Computed values

Formula	Symmetry	Theory	Result	observed
Li4Mg3O	P-3m1	DFT (r2SCAN)	formation energy per atom -0.6 eV atom⁻¹	-
SrGa2H2	P-3m1	DFT (r2SCAN)	net spin moment 0.0 μ_B/atom	-
vanadium monoarsenide (VAs)	Cmcm, no. 63	DFT (r2SCAN)	formation energy per atom -0.7 eV atom⁻¹	-
F1 P1 Ru1 Sr1	P4/nmm, no. 129	DFT (r2SCAN)	electrical resistivity at 300 K 23 μΩ·cm	-
Ge1 O4 Pt1	I41md, no. 109	DFT (r2SCAN)	net spin moment 0.0 μ_B/atom	-
calcium lutetium silver sulfide (CaLuAgS3)	C2/m, no. 12	DFT-PBEsol	mass density 5.62 g/cm^3	-
yttrium silver scandium fluoride (YAg2ScF12)	P-1, no. 2	DFT (r2SCAN)	net spin moment 0.0 μ_B/atom	-
Rb2HgBr2F2	I4/mmm	G0W0 with spin-orbit coupling	calculated electronic band gap 4.4 eV	-
BIBO (BiB3O6)	P2/c, no. 13	DFT (r2SCAN)	static dielectric constant κ 15	BiB3O6 (α, C2): static permittivity = 12 (single crystal, 298 K, eps11 component, constant stress, impedance method)
ScTe	P63/mmc	DFT (r2SCAN)	mass density 5.64 g/cm^3; energy relative to competing phases 19 meV per atom; E_coh 4.47 eV atom⁻¹; DOS at the Fermi level 0.59 per eV per atom	ScTe (hexagonal, P63/mmc): density = 5.65 g/cm³ (298 K)
tricarbon tetranitride (C3N4)	I-42m, no. 121	hybrid DFT (HSE06)	calculated minimum direct band gap 4.31 eV	-
GaSi3P	Pmn21	a fit to the RPA's screening (on r2SCAN's bands)	screening parameter μ 1.22 Å⁻¹	-
magnesium mercury fluoride (MgHg2F4)	I4mm, no. 107	r2SCAN+rVV10	formation energy per atom -2.3 eV atom⁻¹	-
Na2CdSn intermetallic	P63/mmc, no. 194	r2SCAN+rVV10	formation energy per atom -0.3 eV atom⁻¹	-
Cs2LiInBi2	Ibam	r2SCAN+rVV10, averaged at 300 K	average hole effective mass 0.51 m_e	-
indium sulfide (In3S4)	Fd-3m, no. 227	r2SCAN+rVV10	net spin moment 0.0 μ_B/atom	-
mixed-valence perovskite CsAuI3	-	the Wannier-Mott model (on r2SCAN's masses and permittivity)	effective Bohr radius of the Mott-Wannier exciton 54.1 Å; Wannier-Mott exciton binding energy 0.013 eV	-
YRh6Si3P	P-6m2	DFT (r2SCAN)	mass density 8.67 g/cm^3; energy relative to competing phases 19 meV per atom; E_coh 5.95 eV atom⁻¹; DOS at the Fermi level 0.28 per eV per atom	-
Br1 Cu2 Na2 S2	R-3m, no. 166	r2SCAN+rVV10	mass density 3.99 g/cm^3; energy relative to competing phases 21 meV per atom; E_coh 3.55 eV atom⁻¹; DOS at the Fermi level 0.55 per eV per atom	-
half-Heusler MgCuBi	F-43m, no. 216	DFT (r2SCAN)	r2SCAN electron-phonon resistivity at 300 K in the lowest-resistivity direction 17.68 μΩ·cm; ρ_max/ρ_min over crystal directions in r2SCAN 1; phonon contribution to the resistivity at 77 K (Ziman formula, r2SCAN meta-GGA) 3.43 μΩ·cm; phonon-limited (1/ρ)(dρ/dT) at T = 300 K from r2SCAN 0.35 % per K; τ_Drude (300 K, r2SCAN) 25.5 fs; ħω_p (r²SCAN) 3.29 eV	-
ZrTiN2I2	Pmm2	r2SCAN+D4	effective mass of electrons 0.47 m_e	-
double perovskite Ba2ScTaO6	-	DFT (r2SCAN)	static dielectric constant κ 38	-
Ba3 Br2 O4 Te1	Amm2, no. 38	r2SCAN+rVV10	net spin moment 0.0 μ_B/atom	-
potassium hexafluoroaurate(V) (KAuF6)	R-3, no. 148	r2SCAN+rVV10	formation energy per atom -1.7 eV atom⁻¹	-